clean Mo(110) surface, reaction aniline → C6H6N* + H* (by C-H scission), 1.12 nm² cell
functional: rev-vdW-DF2//r²SCAN+rVV10
remark: not checked against measurements
reaction energy (from the separated reactants to the adsorbed products): -3.14 eV

the reaction CH3CH2CH2* → CH3CHCH2* + H* on Ru(10-15)
functional: r²SCAN+rVV10//rev-vdW-DF2
remark: not checked against measurements
reaction energy (each species adsorbed separately): -0.64 eV

methyl-terminated amorphous SiO$_2$ with residual OH (2.8 Si-CH$_3$ and 1.4 OH per nm²), a model of SiOCH, reaction O-H* + SiCl4 → O-SiCl3* + HCl, 1.45 nm² cell
functional: ωB97M-V//r²SCAN+rVV10
remark: not checked against measurements; one patch of a glass that a learned potential made; the slab may have a lower form
reaction energy (from the separated reactants to the adsorbed products): -0.84 eV
reaction energy (from the separated reactants to the separated products): -0.58 eV
desorption energy of the gaseous product: 0.26 eV

reaction Rh(CH$_2$CHCH$_2$)$_3$* + H* → Rh(CH$_2$CHCH$_2$)$_2$* + CH$_3$CHCH$_2$* on the Rh(111) surface
functional: rev-vdW-DF2
remark: this method puts whole depositions too far uphill
reaction energy (each species adsorbed separately): -2.12 eV